With r2SCAN+rVV10, we obtain for the etch step *NbO + *F → NbOF(g) (the Nb is an adatom, and takes F from the terrace) on Nb(110) + 7.3 F nm⁻² (terrace) (1.23 nm² slab cell) a Nb-F separation at the saddle point (bond formed in the reaction) of 2.51 Å, a Nb–F distance at the saddle point, shorter of two bonds broken by the reaction of 2.35 Å, a Nb-F distance at the transition state, a bond that the reaction breaks, longer of two of 3.00 Å and a lower bound on the imaginary-mode wavenumber of the transition state of 142 cm⁻¹.